Computed values

According to r²SCAN, intrinsic part, bands filled at 300 K, Ti$_2$Ge (space group P6$_3$/mmc) (remark: without its moments) has a spin Hall conductivity in r2SCAN of -220 ħ/e S/cm and a spin Hall conductivity in r2SCAN with the spin along its own flow of 114 ħ/e S/cm.
At the r2SCAN meta-GGA level, lithium metagermanate (space group C2/c) shows a formation energy of -2.13 eV/atom.